Simulation summary

crystal  space group  functional  net magnetic moment μ [μ_B/atom]
monoclinic IrAsS3  Cc, #9  r2SCAN+rVV10  0.00